formula	space group	theory	CIE L*	a* (CIELAB colour)	CIELAB yellow-blue coordinate b*	chroma C*
Zr₂NiIr	Amm2	r²SCAN	79	1	4	4
TmNi₄P₂	P4₂/mnm	r²SCAN	75	2	8	8
MoPt2Ag	P4/mmm	r²SCAN	82	-1	-2	2
Zr2BiP	R3m	r²SCAN	77	0.00	3	3
Rh2IrPt	R-3m	r²SCAN	92	-1	3	3
Y₄AsPSe₂	P2/m	r²SCAN	47	-10	-16	19
ScCoRuP₂	I4̄m2	r²SCAN	74	0.00	3	3
LaIn₂Pb	P4/mmm	r²SCAN	87	0.00	7	7